fourfold vacancy in HfO2 at Δμ(O) = −4.5 eV / r2SCAN (Freysoldt) (remark: Fermi level 2 eV below the conduction edge) / E<sub>form</sub> 1.90 eV